DFT results

At the r2SCAN+rVV10 level, a surface N atom (bonded to 2 Si, and to Al of the adsorbate; 0.3 Å below the adsorbate-free surface's top heavy atom) beside intact adsorbed AlMe2Cl on clean β-Si3N4(0001) surface (adsorbed at a surface density of 0.67 × 10¹⁴ per cm²) (remark: the surface is metastable, as it has a lower form; at best metastable, as a reacted form is lower) shows a shortest bond length N-Si of 1.68 Å, a longest bond length N-Si of 1.73 Å and a bond length N-Al (to the adsorbate) of 1.79 Å.